Computed values

## Ge2Ir2Pd4Si in Pm
GGA-PBE results
density: 11.85 g/cm3
avg. NN distance rNN: 2.435 Å
a-axis lattice constant: 6.123 Å
lattice parameter b: 3.807 Å
length of lattice vector c: 6.397 Å
conventional unit cell angle β: 112.5 degrees

## BiLu2Sb in R-3m
GGA-PBEsol results
density: 10.12 g/cm3
avg. NN distance rNN: 3.022 Å
a-axis lattice constant: 4.289 Å
length of lattice vector c: 21.03 Å
average distance from the Sb site to its 6 nearest neighbors: 3.009 Å

## HgKNaTe2 in P-4m2
GGA-PBEsol results
density: 4.723 g/cm3
avg. NN distance rNN: 3.070 Å
a-axis lattice constant: 5.131 Å
length of lattice vector c: 6.915 Å
average distance from the K site to its 4 nearest neighbors: 3.281 Å

## H7ReSr3 in P6_3/mmc
GGA-PBEsol results
density: 4.588 g/cm3
avg. NN distance rNN: 2.034 Å
a-axis lattice constant: 5.436 Å
length of lattice vector c: 12.90 Å
mean first-shell distance at the Sr site: 2.631 Å

## PbSe in P6_3/mmc
GGA-PBEsol results
density: 6.806 g/cm3
avg. NN distance rNN: 2.957 Å
a-axis lattice constant: 5.121 Å
length of lattice vector c: 6.147 Å
average distance from the Pb site to its 4 nearest neighbors: 2.986 Å
experiment: PbSe (NaCl type, Fm-3m): density = 8.273 g/cm³ (X-ray density from lattice constant)

## MgTe in P6422
GGA-PBE results
density: 4.144 g/cm3
avg. NN distance rNN: 2.844 Å
a-axis lattice constant: 4.473 Å
length of lattice vector c: 10.54 Å
average distance from the Mg site to its 4 nearest neighbors: 2.844 Å
experiment: MgTe (wurtzite, P63mc): density = 3.85 g/cm³

## AgCd3CoPt3 in P4mm
GGA-PBE results
density: 13.20 g/cm3
avg. NN distance rNN: 2.790 Å
a-axis lattice constant: 4.120 Å
length of lattice vector c: 8.074 Å
average distance from the Pt site to its 12 nearest neighbors: 2.854 Å

## VN in P63mc
r²SCAN results
density: 5.089 g/cm3
avg. NN distance rNN: 1.860 Å
a-axis lattice constant: 2.995 Å
length of lattice vector c: 5.455 Å
average distance from the V site to its 4 nearest neighbors: 1.916 Å
experiment: VN (Fm-3m): density = 6.1 g/cm³ (300 K)